DFT results

At the DFT (r2SCAN) level, tetragonal WSi2 shows an orientationally averaged coefficient of linear thermal expansion αL at 300 K from fully quasiharmonic r²SCAN calculations of 6.6 10⁻⁶/K and a proportion of the positive part of the thermal expansion coefficient α at 300 K cancelled by phonons with Grüneisen parameter γ < 0, from the r2SCAN functional of 0.00 %. As measured, WSi2 (I4/mmm) has a linear thermal expansion coefficient of 8.28 10⁻⁶/K (C11b).
According to DFT (r2SCAN), MgMn4S5 [#139] has an orientationally averaged coefficient of linear thermal expansion αL at 300 K from fully quasiharmonic r²SCAN calculations of 16.7 10⁻⁶/K, a proportion of the positive part of the thermal expansion coefficient α at 300 K cancelled by phonons with Grüneisen parameter γ < 0, from the r2SCAN functional of 0.00 % and an absolute deviation of the average CLTE at 300 K from 17 × 10⁻⁶/K, calculated with r²SCAN of 1.5 10⁻⁶/K.
According to DFT (r2SCAN), Ni3Si [#221] has an orientationally averaged coefficient of linear thermal expansion αL at 300 K from fully quasiharmonic r²SCAN calculations of 11.8 10⁻⁶/K, a proportion of the positive part of the thermal expansion coefficient α at 300 K cancelled by phonons with Grüneisen parameter γ < 0, from the r2SCAN functional of 0.00 % and a Young's modulus times the square of the r2SCAN mean linear thermal expansion coefficient at 300 K of 37.3 J/(m³ K²). In experiments on it, the linear thermal expansion coefficient is 9 10⁻⁶/K (300 K).
At the DFT (r2SCAN) level, CuB2O4 [#122] shows an orientationally averaged coefficient of linear thermal expansion αL at 300 K from fully quasiharmonic r²SCAN calculations of 3.5 10⁻⁶/K, a proportion of the positive part of the thermal expansion coefficient α at 300 K cancelled by phonons with Grüneisen parameter γ < 0, from the r2SCAN functional of 4 % and a relaxation strength for thermoelastic damping (TED) at 300 K from r2SCAN of 2.41 parts per thousand.
At the DFT (r2SCAN) level, KNa4Ca4(AsO4)4F [I-4] shows an orientationally averaged coefficient of linear thermal expansion αL at 300 K from fully quasiharmonic r²SCAN calculations of 19.0 10⁻⁶/K, a proportion of the positive part of the thermal expansion coefficient α at 300 K cancelled by phonons with Grüneisen parameter γ < 0, from the r2SCAN functional of 0.00 % and an absolute deviation of the average CLTE at 300 K from 17 × 10⁻⁶/K, calculated with r²SCAN of 0.2 10⁻⁶/K.
At the DFT (r2SCAN) level, LaAlTeO6 [#149] shows an orientationally averaged coefficient of linear thermal expansion αL at 300 K from fully quasiharmonic r²SCAN calculations of 4.2 10⁻⁶/K, a proportion of the positive part of the thermal expansion coefficient α at 300 K cancelled by phonons with Grüneisen parameter γ < 0, from the r2SCAN functional of 10 % and a κ_lat/α_linear (r2SCAN, 300 K) of 2.02 MW/m.
At the DFT (r2SCAN) level, delafossite CuAlO2 [#166] shows an orientationally averaged coefficient of linear thermal expansion αL at 300 K from fully quasiharmonic r²SCAN calculations of 6.6 10⁻⁶/K, a proportion of the positive part of the thermal expansion coefficient α at 300 K cancelled by phonons with Grüneisen parameter γ < 0, from the r2SCAN functional of 0.00 % and a κ_lat/α_linear (r2SCAN, 300 K) of 9.53 MW/m. In the lab, CuAlO2 (R-3m) shows a linear thermal expansion coefficient of 4.1 10⁻⁶/K (delafossite, along c, 298 to 1273 K).
At the DFT (r2SCAN) level, Lu2ZrO5 [#63] shows an orientationally averaged coefficient of linear thermal expansion αL at 300 K from fully quasiharmonic r²SCAN calculations of 4.1 10⁻⁶/K, a proportion of the positive part of the thermal expansion coefficient α at 300 K cancelled by phonons with Grüneisen parameter γ < 0, from the r2SCAN functional of 20 %, a lowest linear thermal expansion coefficient in any direction at 300 K (r2SCAN) of 3.0 10⁻⁶/K and a largest principal value of the r²SCAN thermal expansion tensor at 300 K of 5.1 10⁻⁶/K.
At the DFT (r2SCAN) level, Mg2SiO4 [#148] shows an orientationally averaged coefficient of linear thermal expansion αL at 300 K from fully quasiharmonic r²SCAN calculations of 1.1 10⁻⁶/K, a proportion of the positive part of the thermal expansion coefficient α at 300 K cancelled by phonons with Grüneisen parameter γ < 0, from the r2SCAN functional of 70 % and a relaxation strength for thermoelastic damping (TED) at 300 K from r2SCAN of 0.16 parts per thousand. As measured, Mg2SiO4 (Pnma) has a linear thermal expansion coefficient of 11 10⁻⁶/K (298 to 1273 K).
At the DFT (r2SCAN) level, baddeleyite-type TaON shows an orientationally averaged coefficient of linear thermal expansion αL at 300 K from fully quasiharmonic r²SCAN calculations of 4.6 10⁻⁶/K, a proportion of the positive part of the thermal expansion coefficient α at 300 K cancelled by phonons with Grüneisen parameter γ < 0, from the r2SCAN functional of 0.00 % and a κ_lat/α_linear (r2SCAN, 300 K) of 5.41 MW/m.
According to DFT (r2SCAN), Tb4MgGa6Al6 [#229] has an orientationally averaged coefficient of linear thermal expansion αL at 300 K from fully quasiharmonic r²SCAN calculations of 15.9 10⁻⁶/K, a proportion of the positive part of the thermal expansion coefficient α at 300 K cancelled by phonons with Grüneisen parameter γ < 0, from the r2SCAN functional of 0.00 % and a r2SCAN thermal pressure coefficient in the high-temperature limit of 3.47 MPa/K.
According to DFT (r2SCAN), Mn2GeAs3 [#44] has an orientationally averaged coefficient of linear thermal expansion αL at 300 K from fully quasiharmonic r²SCAN calculations of 2.9 10⁻⁶/K and a proportion of the positive part of the thermal expansion coefficient α at 300 K cancelled by phonons with Grüneisen parameter γ < 0, from the r2SCAN functional of 66 %.
According to DFT (r2SCAN), ZnSc2S4 thiospinel has an orientationally averaged coefficient of linear thermal expansion αL at 300 K from fully quasiharmonic r²SCAN calculations of 8.8 10⁻⁶/K and a proportion of the positive part of the thermal expansion coefficient α at 300 K cancelled by phonons with Grüneisen parameter γ < 0, from the r2SCAN functional of 3 %.
According to DFT (r2SCAN), Mg7Be5Si6O24 [#1] has an orientationally averaged coefficient of linear thermal expansion αL at 300 K from fully quasiharmonic r²SCAN calculations of 2.1 10⁻⁶/K, a proportion of the positive part of the thermal expansion coefficient α at 300 K cancelled by phonons with Grüneisen parameter γ < 0, from the r2SCAN functional of 38 % and a relaxation strength for thermoelastic damping (TED) at 300 K from r2SCAN of 0.69 parts per thousand.
At the r2SCAN+rVV10 level, Al2GeTe [#122] shows an orientationally averaged coefficient of linear thermal expansion αL at 300 K from fully quasiharmonic r²SCAN calculations of 6.1 10⁻⁶/K, a proportion of the positive part of the thermal expansion coefficient α at 300 K cancelled by phonons with Grüneisen parameter γ < 0, from the r2SCAN functional of 17 %, a lowest linear thermal expansion coefficient in any direction at 300 K (r2SCAN) of 4.9 10⁻⁶/K and a largest principal value of the r²SCAN thermal expansion tensor at 300 K of 6.5 10⁻⁶/K.
At the DFT (r2SCAN) level, Y3Th6N8 [#162] shows an orientationally averaged coefficient of linear thermal expansion αL at 300 K from fully quasiharmonic r²SCAN calculations of 8.3 10⁻⁶/K, a proportion of the positive part of the thermal expansion coefficient α at 300 K cancelled by phonons with Grüneisen parameter γ < 0, from the r2SCAN functional of 0.00 % and an average αK_T from 300 to 1000 K calculated with r²SCAN of 3.79 MPa/K.